DFT results

When ZnBeTe2 (I-42d, #122) is calculated with DD-r2SCANH with spin-orbit coupling, the smallest vertical gap relative to the band gap Eg, both from DD-r2SCANH is 0.08 eV.
When CaMg2WN4 (Pmn21, #31) is calculated with DD-r2SCANH with spin-orbit coupling, the smallest vertical gap relative to the band gap Eg, both from DD-r2SCANH is 0.20 eV.
When ordered In0.75Ga0.25S (P21/m, #11) is calculated with DD-r2SCANH with spin-orbit coupling, the smallest vertical gap relative to the band gap Eg, both from DD-r2SCANH is 0.36 eV.
When Hf(CN2)2 (C2/c, #15) is calculated with DD-r2SCANH with spin-orbit coupling, the smallest vertical gap relative to the band gap Eg, both from DD-r2SCANH is 0.41 eV.
We ran DD-r2SCANH with spin-orbit coupling on BeAl2Se4 (Pnma, #62) and found that its smallest vertical gap relative to the band gap Eg, both from DD-r2SCANH is 0.08 eV.
When Al2Si7C7N2 (Pmn21, #31) is calculated with DD-r2SCANH, the smallest vertical gap relative to the band gap Eg, both from DD-r2SCANH is 0.03 eV.
We ran DD-r2SCANH with spin-orbit coupling on grumiplucite (Bi2HgS4) (C2/m, #12) and found that its smallest vertical gap relative to the band gap Eg, both from DD-r2SCANH is 0.00 eV.
We ran DD-r2SCANH with spin-orbit coupling on BaPtH3 (C2/c, #15) and found that its smallest vertical gap relative to the band gap Eg, both from DD-r2SCANH is 0.50 eV.
We ran DD-r2SCANH with spin-orbit coupling on CaIn2P2 (P63/mmc) and found that its smallest vertical gap relative to the band gap Eg, both from DD-r2SCANH is 0.25 eV.
We ran DD-r2SCANH with spin-orbit coupling on La2HgO4 (P-3m1) and found that its smallest vertical gap relative to the band gap Eg, both from DD-r2SCANH is 0.30 eV.
When Cs2TlAs3P4 (Cmc21, #36) is calculated with DD-r2SCANH with spin-orbit coupling, the smallest vertical gap relative to the band gap Eg, both from DD-r2SCANH is 0.24 eV.
When chalcopyrite MgSiN2 is calculated with DD-r2SCANH, the smallest vertical gap relative to the band gap Eg, both from DD-r2SCANH is 0.21 eV.
When Cs2NaAs3O9 (P213) is calculated with DD-r2SCANH with spin-orbit coupling, the smallest vertical gap relative to the band gap Eg, both from DD-r2SCANH is 0.02 eV.
When CaCo2O4 (Pnma) is calculated with DD-r2SCANH, the smallest vertical gap relative to the band gap Eg, both from DD-r2SCANH is 0.00 eV.
We ran DD-r2SCANH with spin-orbit coupling on NaRhS2 (R-3m, #166) and found that its smallest vertical gap relative to the band gap Eg, both from DD-r2SCANH is 0.16 eV.
We ran DD-r2SCANH with spin-orbit coupling on CdGa4ON4 (P3m1) and found that its smallest vertical gap relative to the band gap Eg, both from DD-r2SCANH is 0.00 eV.